Computed values

With transition-state theory on r2SCAN+rVV10, we obtain for the reaction O-H* + MoCl5 → O-MoCl4* + HCl at a full inhibitor layer of bis(dimethylamino)dimethylsilane (bound by SiMe2(NMe2)2 + H* → SiC4H12N* + C2H7N; 2.1 per nm²), less one molecule per cell, on amorphous SiO₂ surface with an OH density of 4.1 nm⁻² (in-plane cell area 1.45 nm², pressure of the gas 10 Pa) (remark: not checked against measurements; one patch of a glass that a learned potential made; the reference layer relaxed to a lower form; the slab has a lower form; with estimated vibrations) an activation energy for reaction out of the adsorbed state from the Arrhenius equation at 400 °C of 0.83 eV, a log10(A / s⁻¹) for the reaction from the adsorbed state at 400 °C of 13.2, a log10(k/s⁻¹) from the adsorbed state at 400 °C of 7.0, a log10 kr (reverse reaction, kr in s⁻¹) at 400 °C of 8.3, an Ea,des of the gaseous product at 400 °C (Arrhenius) of 0.21 eV and a log10 of the frequency factor for desorption of the gaseous product in s⁻¹ at 400 °C of 14.3.
Calculations on the reaction imidazole → N2C3H3* + H* (by N-H scission, opening one of the surface's Si-N bonds) on a-Si₃N₄ slab terminated by NH₂ (4.3 nm⁻²) and NH (4.3 nm⁻²) (in-plane cell area 1.16 nm², pressure of the gas 10 Pa) with transition-state theory on ωB97M-V//r2SCAN+rVV10 (remark: r2SCAN+rVV10 missed its lab check on sticking probabilities; its edge-sharing tetrahedra may be unusually reactive; one patch of a glass that a learned potential made; the slab has a lower form) yield an activation energy for reaction out of the adsorbed state from the Arrhenius equation at 250 °C of 1.06 eV, a log10(k/s⁻¹) from the adsorbed state at 250 °C of 2.3, a log10 kr (reverse reaction, kr in s⁻¹) at 250 °C of 3.8 and a log10 of the site-normalized forward reaction rate in s⁻¹ at 250 °C, treating the reaction as irreversible of -2.3.
Calculations on the reaction HfI4 → HfI3* + I* at a full inhibitor layer of aniline (bound by aniline → C6H6N* + ½ H2; 1.9 per nm²), less one molecule per cell, on Ru (0001), bare (in-plane cell area 1.57 nm², pressure of the gas 10 Pa) with transition-state theory on optB88-vdW//r2SCAN+rVV10 (remark: not checked against measurements; other bonds change too; with estimated vibrations) yield an activation energy for reaction out of the adsorbed state from the Arrhenius equation at 250 °C of 0.11 eV, a log10(k/s⁻¹) from the adsorbed state at 250 °C of 12.0, a log10 kr (reverse reaction, kr in s⁻¹) at 250 °C of 11.6 and a log10 of the site-normalized forward reaction rate in s⁻¹ at 250 °C, treating the reaction as irreversible of 3.9.